Simulation summary

r2SCAN meta-GGA predicts that Hf5In2 (space group C2/m) has a formation energy per atom of -0.15 eV atom⁻¹.